First-principles data

- CsKSe [P42/mmc], same cell size and shape as CsRbSe: HSE06 lowest optical phonon at the zone centre (negative if imaginary) 34.10 cm⁻¹
- AuP2 [P21/c]: PBEsol elastic Debye temperature 271.2 K